Ni3Pt2 (No. 166) by DFT (r2SCAN) -> volume 12.9 Å³ per atom
Rb2Ca3Bi2O9 (R32) by r²SCAN0 -> volume 15.8 Å³ per atom